{"formula": "extra H atom at an interstitial site near the amorphous La2O3/amorphous SiO2 interface", "case": "on the a-La2O3 side, 4.0 Å from interface 1, bonds: 1 O at charge +2, 2 La at charge -1", "xc": "hybrid DFT (HSE06)", "remark": "one site in one model; the glass itself may hold the carrier; not converged with the cell's size; its depth differs with its charge; this method missed its lab check; includes rebonding", "E − EV of amorphous La2O3 for the vertical +2 → +1 transition [eV]": 2.91, "ionic relaxation energy in charge state +1 after a vertical transition from charge state +2 [eV]": 2.15, "mass-weighted atomic displacement on charge capture or emission, ΔQ (+2/+1) [amu^½ Å]": 17.5}
{"formula": "near-interfacial V_O in an amorphous La2O3/HfO2 bilayer, both layers amorphous", "case": "1.2 Å deep in the a-La2O3 layer measured from interface 1, bonded to 1 Hf and 3 La", "xc": "hybrid DFT (HSE06)", "remark": "one site in one model; the glass itself may hold the carrier; this method missed its lab check", "E − EV of amorphous La2O3 for the vertical -1 → -2 transition [eV]": 5.00, "ionic relaxation energy in charge state -2 after a vertical transition from charge state -1 [eV]": 0.45, "E − EV of amorphous La2O3 for the vertical -2 → -1 transition [eV]": 3.94, "ionic relaxation energy in charge state -1 after a vertical transition from charge state -2 [eV]": 0.61, "mass-weighted atomic displacement on charge capture or emission, ΔQ (-1/-2) [amu^½ Å]": 3.9}